r²SCAN+rVV10 gives La<sub>2</sub>Te (I4/mmm) a density of 7.07 g/cm³, a cohesive energy of 4.89 eV/atom and a states at Fermi level of 0.879 per eV per atom.